r²SCAN+rVV10 gives Cs₂Te₆ThU in Fm-3m (remark: the magnetic order is undecided) a net magnetization of 0.08 μ_B/atom. r2SCAN predicts that CoF₈Mn in P-1 has a largest site-resolved magnetic moment of 2.32 μB, a magnetisation μ_0M of 0.59 T and a FM stabilisation energy against the most favourable competing order of 1 meV per magnetic atom. r2SCAN gives O₆RuSr₂Tl in C2/m a net magnetization of 0.00 μ_B/atom. HSE06 gives AgBiF₄ in P4/mmm a computed E_g^dir of 3.91 eV. PBE predicts that CrF₆KMn in F-43m has a largest site-resolved magnetic moment of 4.11 μB and a magnetisation μ_0M of 0.70 T. r2SCAN predicts that Fe₄Ga in R-3m has an average volume per atom of 12.1 Å3/atom. r2SCAN gives CaMnO₂ in R-3m a ρ_calc of 4.33 g/cm3, a formation energy ΔE_cp relative to the most competing phases of 46 meV per atom and a cohesive energy of the solid of 5.26 eV/atom. r²SCAN+rVV10 gives CoFeO3 in R-3 a ρ_calc of 5.85 g/cm3, a formation energy ΔE_cp relative to the most competing phases of 54 meV per atom and a cohesive energy of the solid of 5.20 eV/atom.